Calculations on the reaction O-[C3H9Si]* + Si(OH)(OtBu)3 → O-Si(OtBu)3* + [C3H9Si]OH (Si(OH)(OtBu)3 = tris(tert-butoxy)(hydroxy)silane) at a full inhibitor layer of (dimethylamino)trimethylsilane (bound by SiMe3(NMe2) + H* → SiC3H9* + C2H7N; 2.8 per nm²), less one molecule per cell, on amorphous SiO2 with 4.1 OH/nm² (1.45 nm² surface unit cell) with ωB97M-V//r2SCAN+rVV10 (remark: not checked against measurements; one patch of a glass that a learned potential made; the slab has a lower form) yield a reaction energy before product desorption, relative to the separated reactants of -0.15 eV and a ΔE_rxn (separated reactants → separated products) of 0.22 eV. Calculations on the reaction MoOCl3* + H2 → MoHOCl2* + HCl on amorphous TiO2 with 4.1 OH per nm², carrying the product of O-H* + MoOCl4 → O-MoOCl3* + HCl (1.46 nm² cell) with optB88-vdW//r2SCAN+rVV10 (remark: not checked against measurements; one patch of a glass that a learned potential made) yield a reaction energy before product desorption, relative to the separated reactants of 0.63 eV, a ΔE_rxn (separated reactants → separated products) of 1.02 eV and a desorption energy E_des of the gas-phase product of 0.39 eV. Calculations on the reaction HfCl4 → HfCl3* + Cl* at a full inhibitor layer of CF3C2H4SH (bound by CF3C2H4SH → C3H4SF3* + ½ H2; 6.1 per nm²) on bare Cu(111) (1.48 nm² cell) with optB88-vdW//r2SCAN+rVV10 (remark: not checked against measurements; a surface atom is drawn up, over an unknown barrier) yield a reaction energy before product desorption, relative to the separated reactants of 2.34 eV. Calculations on the reaction Ru(dmpd)* + H2 → RuH* + Hdmpd on β-Si3N4(0001) with 6.0 OH and 6.0 NH per nm², carrying the product of O-H* + Ru(dmpd)2 → O-Ru(dmpd)* + Hdmpd (1.50 nm² surface unit cell) with rev-vdW-DF2//r2SCAN+rVV10 (remark: not checked against measurements; the precursor's own reaction is doubtful; the slab has a lower form) yield a reaction energy before product desorption, relative to the separated reactants of -0.10 eV, a ΔE_rxn (separated reactants → separated products) of 2.93 eV, an annealed-surface reaction energy, separated reactants to separated products of 2.50 eV and a desorption energy E_des of the gas-phase product of 3.03 eV. With optB88-vdW//r2SCAN+rVV10, we obtain for the reaction Ru(CO)3(tmm·H)* + H2 → RuH(CO)3* + tmm·H2 on amorphous WO3 with 4.1 OH per nm² (a model of tungsten's native oxide), carrying the product of O-H* + Ru(tmm)(CO)3 → O-Ru(CO)3(tmm·H)* (1.46 nm² cell) (remark: not checked against measurements; one patch of a glass that a learned potential made) a reaction energy before product desorption, relative to the separated reactants of -0.55 eV, a ΔE_rxn (separated reactants → separated products) of -0.04 eV and a desorption energy E_des of the gas-phase product of 0.51 eV. Calculations on the reaction O-H* + Hf(NMe2)4 → O-Hf(NMe2)3* + HNMe2 (Hf(NMe2)4 = tetrakis(dimethylamido)hafnium) at a full inhibitor layer of (dimethylamino)trimethylsilane (bound by SiMe3(NMe2) + H* → SiC3H9* + C2H7N; 3.4 per nm²), less one molecule per cell, on Si(100)-(2×1) surface with one OH and one H per dimer and all OH groups aligned on one side of the row (1.18 nm² surface unit cell) with r2SCAN+rVV10 (remark: not checked against measurements) yield a reaction energy before product desorption, relative to the separated reactants of -1.50 eV and a ΔE_rxn (separated reactants → separated products) of -1.44 eV. With r2SCAN+rVV10, we obtain for the reaction N-H* + HfCp(NMe2)3 → N-Hf(C5H5)(NMe2)2* + HNMe2 (HfCp(NMe2)3 = (cyclopentadienyl)tris(dimethylamido)hafnium) on TiN(111) fully covered by NH groups sitting where the next N atoms would be (0.93 nm² surface unit cell) (remark: not checked against measurements; the gaseous product is hardly bound there) a reaction energy before product desorption, relative to the separated reactants of 0.46 eV. Calculations on the reaction O-H* + HfCpCl3 → O-Hf(C5H5)Cl2* + HCl (HfCpCl3 = trichloro(cyclopentadienyl)hafnium) on amorphous RuO2 film on Ru(0001) bearing 3.8 OH/nm² (model of the native oxide on Ru) (1.57 nm² surface unit cell) with RPBE//r2SCAN+rVV10 (remark: not checked against measurements; a structure isn't fully relaxed; its electronic state is in doubt; one patch of a glass that a learned potential made; other bonds change too) yield a reaction energy before product desorption, relative to the separated reactants of 2.01 eV and a desorption energy E_des of the gas-phase product of -0.75 eV. With rev-vdW-DF2//r2SCAN+rVV10, we obtain for the reaction SiMe2(NMe2)2 → C6H17N2Si* + H* (by C-H scission, with the H going to the surface's N; SiMe2(NMe2)2 = bis(dimethylamino)dimethylsilane) on bare TaN(100), cubic phase, distorted (1.54 nm² surface unit cell) (remark: not checked against measurements; a structure isn't fully relaxed; its electronic state is in doubt; the ideal slab's distortion is peculiar to this cell) a reaction energy before product desorption, relative to the separated reactants of -1.68 eV. Calculations on the reaction [C12H28NSi]* + MoCl5 → Cl* + [C12H28NSi]MoCl4* at a full inhibitor layer of (dimethylamino)dimethyl(octyl)silane (bound by SiMe2(nOct)(NMe2) → SiC12H28N* + ½ H2; 2.6 per nm²) on bare Mo(110) (1.54 nm² cell) with rev-vdW-DF2//r2SCAN+rVV10 (remark: not checked against measurements) yield a reaction energy before product desorption, relative to the separated reactants of -1.21 eV. With r2SCAN+rVV10, we obtain for the reaction [Cl]* + Hf(NMe2)4 → NMe2* + [Cl]Hf(NMe2)3 (Hf(NMe2)4 = tetrakis(dimethylamido)hafnium) at a full inhibitor layer of dichlorodimethylsilane (bound by SiMe2Cl2 → SiC2H6* + 2 Cl*; 2.0 per nm²) on pristine W(110) (1.48 nm² surface unit cell) (remark: not checked against measurements) a reaction energy before product desorption, relative to the separated reactants of -0.72 eV and a ΔE_rxn (separated reactants → separated products) of -0.23 eV. Calculations on the reaction [C5H7O2]* + CoCp(CO)2 → [C5H7O2]Co(C5H5)(CO)* + CO (CoCp(CO)2 = dicarbonyl(cyclopentadienyl)cobalt) at a full inhibitor layer of acetylacetone (enol) (bound by Hacac → C5H7O2* + ½ H2; 2.7 per nm²), less one molecule per cell, on pristine Co(0001) (1.47 nm² surface unit cell) with rev-vdW-DF2//r2SCAN+rVV10 (remark: not checked against measurements) yield a reaction energy before product desorption, relative to the separated reactants of -1.08 eV and a ΔE_rxn (separated reactants → separated products) of 0.16 eV. With r2SCAN+rVV10, we obtain for the reaction HfCl4 → HfCl3* + Cl* at a full inhibitor layer of butylphosphonic acid (bound by BuPO3H2 → PC4H10O3* + ½ H2; 4.8 per nm²), less one molecule per cell, on bare Pt(111) (1.67 nm² cell) (remark: not checked against measurements; the reference layer relaxed to a lower form) a reaction energy before product desorption, relative to the separated reactants of -2.38 eV. Calculations on the reaction Ru(tmm)(CO)3 → RuC7H6O3* (in which its C bonds to the surface's O; Ru(tmm)(CO)3 = tricarbonyl(trimethylenemethane)ruthenium) on bare a-HfO2 (1.19 nm² surface unit cell) with HSE06-D3(BJ)//r2SCAN+rVV10 (remark: not checked against measurements; one patch of a glass that a learned potential made) yield a reaction energy before product desorption, relative to the separated reactants of -1.50 eV. Calculations on the reaction Ge-H* + MoO2Cl2 → Ge-(MoO2Cl2·H)* on Ge(100)-(2×1), with one H on each dimer atom (1.28 nm² cell) with r2SCAN+rVV10 (remark: not checked against measurements) yield a reaction energy before product desorption, relative to the separated reactants of -0.21 eV. With r2SCAN+rVV10, we obtain for the reaction HfCp(NMe2)3 → C11H22HfN3* + H* (by C-H scission; HfCp(NMe2)3 = (cyclopentadienyl)tris(dimethylamido)hafnium) at a full inhibitor layer of butyl(dimethylamino)dimethylsilane (bound by SiMe2(nBu)(NMe2) → SiC8H20N* + ½ H2; 1.9 per nm²) on bare Ru(0001) (1.57 nm² cell) (remark: not checked against measurements; a product has no bond to the surface, and might desorb; the inhibitors move aside, over an unknown barrier) a reaction energy before product desorption, relative to the separated reactants of -0.05 eV. Calculations on the reaction MoCl5 → MoCl4* + Cl* at a full inhibitor layer of (dimethylamino)trimethylsilane (bound by SiMe3(NMe2) + H* → SiC3H9* + C2H7N; 2.7 per nm²) on amorphous MoO3, OH coverage 4.1 nm⁻² (native MoOx model) (1.46 nm² surface unit cell) with r2SCAN+rVV10 (remark: not checked against measurements; a product has no bond to the surface, and might desorb; an electron may have moved between the precursor and the surface; its electronic state is in doubt; may be too low, as electrons probably enter the slab's coarsely sampled conduction band; one patch of a glass that a learned potential made) yield a reaction energy before product desorption, relative to the separated reactants of -0.90 eV. Calculations on the reaction Mo(C6H6)(C6H5)* + H2 → Mo(C6H5)(H2)* + C6H6 (with the co-reactant's H-H bond parted) on Cu2O(100) with 5.6 bridging OH per nm² (a model of copper's native oxide), carrying the product of Mo(C6H6)2 → C12H11Mo* + H* (by C-H scission) (1.43 nm² surface unit cell) with rev-vdW-DF2//r2SCAN+rVV10 (remark: not checked against measurements; the precursor's own reaction is doubtful) yield a ΔE_rxn (separated reactants → separated products) of 1.41 eV. Calculations on the reaction O-H* + Hf(OtBu)4 → O-Hf(OtBu)3* + tBuOH (Hf(OtBu)4 = tetrakis(tert-butoxo)hafnium) on amorphous InGaZnO4 with 6.9 OH/nm² (2.33 nm² surface unit cell) with HSE06-D3(BJ)//r2SCAN+rVV10 (remark: not checked against measurements; one patch of a glass that a learned potential made; the slab has a lower form) yield a reaction energy before product desorption, relative to the separated reactants of -2.42 eV, a ΔE_rxn (separated reactants → separated products) of -1.91 eV and a desorption energy E_des of the gas-phase product of 0.51 eV. With rev-vdW-DF2//r2SCAN+rVV10, we obtain for the reaction [C4H9S]* + MoCl5 → Cl* + [C4H9S]MoCl4 at a full inhibitor layer of butanethiol (bound by BuSH → C4H9S* + ½ H2; 6.5 per nm²), less one molecule per cell, on bare NiAl(110) (0.92 nm² cell) (remark: not checked against measurements; the reference layer relaxed to a lower form) a ΔE_rxn (separated reactants → separated products) of -0.50 eV. Calculations on the reaction O-H* + MoF6 → O-MoF5* + HF on GaN(0001) fully covered by OH and H2O in a 3:1 ratio, one per top Ga site (1.05 nm² surface unit cell) with r2SCAN+rVV10 (remark: not checked against measurements; the polar slab has an unscreened field; the slab has a lower form) yield a reaction energy before product desorption, relative to the separated reactants of -1.32 eV, a ΔE_rxn (separated reactants → separated products) of -0.41 eV, an annealed-surface reaction energy, separated reactants to separated products of -0.82 eV and a desorption energy E_des of the gas-phase product of 0.91 eV. Calculations on the reaction O-H* + MoO2Cl2 → O-MoO2Cl* + HCl on Si0.5Ge0.5(100) with Si-OH and Ge-H on every dimer, zigzagging between the two sides of the row (1.22 nm² surface unit cell) with r2SCAN+rVV10 (remark: not checked against measurements; one random arrangement of the alloy) yield a reaction energy before product desorption, relative to the separated reactants of -0.51 eV, a ΔE_rxn (separated reactants → separated products) of -0.38 eV and a desorption energy E_des of the gas-phase product of 0.13 eV. Calculations on the reaction MoCp2H2 → MoH(C5H5)2* + H* (MoCp2H2 = bis(cyclopentadienyl)dihydridomolybdenum) on amorphous Ta2O5 with 4.7 OH/nm² (1.27 nm² surface unit cell) with r2SCAN+rVV10 (remark: not checked against measurements; one patch of a glass that a learned potential made; the slab has a lower form) yield a reaction energy before product desorption, relative to the separated reactants of -0.29 eV. Calculations on the reaction C5H7O2* + H2 → Hacac + H* at a full inhibitor layer of acetylacetone (enol) (bound by Hacac → C5H7O2* + H*; 2.6 per nm²) on clean C54-TiSi2(001) surface (1.57 nm² surface unit cell) with r2SCAN+rVV10 (remark: this method missed its lab check on layers' densities and losses; the slab has a lower form) yield a ΔE_rxn (separated reactants → separated products) of 2.46 eV. Calculations on the reaction Hf(NMe2)4 → Hf(NMe2)3* + NMe2* (Hf(NMe2)4 = tetrakis(dimethylamido)hafnium) at a full inhibitor layer of butanethiol (bound by BuSH → C4H9S* + H*; 3.6 per nm²), less one molecule per cell, on bare Si-Co-Si-terminated CoSi2(111) surface (1.10 nm² surface unit cell) with rev-vdW-DF2//r2SCAN+rVV10 (remark: not checked against measurements) yield a reaction energy before product desorption, relative to the separated reactants of 0.51 eV. With rev-vdW-DF2//r2SCAN+rVV10, we obtain for the reaction HfCl4 → HfCl3* + Cl* at a full inhibitor layer of butanethiol (bound by BuSH + OH* → C4H9S* + H2O; 5.8 per nm²) on hydroxylated hexagonal La2O3(0001), with 10.0 OH per nm² (1.20 nm² cell) (remark: not checked against measurements; includes a rearrangement of the surface; other bonds change too; the inhibitors move aside, over an unknown barrier; the slab has a lower form; the surface has many forms, and lower ones may exist) a reaction energy before product desorption, relative to the separated reactants of 1.39 eV. Calculations on the reaction Ru(tmm)(CO)3 → C7H5O3Ru* + H* (by C-H scission, and then H2O leaves to the gas; Ru(tmm)(CO)3 = tricarbonyl(trimethylenemethane)ruthenium) at a full inhibitor layer of aniline (bound by aniline + OH* → C6H6N* + H2O; 3.6 per nm²), less one molecule per cell, on wurtzite-type CoO(0001) surface with a bridging OH coverage of 5.7 nm⁻² (model of the native oxide of Co) (1.40 nm² surface unit cell) with rev-vdW-DF2//r2SCAN+rVV10 (remark: not checked against measurements; other bonds change too; this method nearly closes the oxide's gap) yield a reaction energy before product desorption, relative to the separated reactants of 0.56 eV and a ΔE_rxn (separated reactants → separated products) of 1.07 eV. With optB88-vdW//r2SCAN+rVV10, we obtain for the reaction HfCp(NMe2)3 → Hf(C5H5)(NMe2)2* + NMe2* (HfCp(NMe2)3 = (cyclopentadienyl)tris(dimethylamido)hafnium) on bare TiC(100) surface (1.21 nm² surface unit cell) (remark: not checked against measurements) a reaction energy before product desorption, relative to the separated reactants of -1.84 eV. Calculations on the reaction F* + MoCl5 → Cl* + MoFCl4 on F-terminated amorphous Al2O3 (7.2 F nm⁻²) (1.11 nm² surface unit cell) with rev-vdW-DF2//r2SCAN+rVV10 (remark: not checked against measurements; one patch of a glass that a learned potential made; other bonds change too; the slab has a lower form) yield a reaction energy before product desorption, relative to the separated reactants of -1.27 eV, a ΔE_rxn (separated reactants → separated products) of 1.23 eV and a desorption energy E_des of the gas-phase product of 2.49 eV.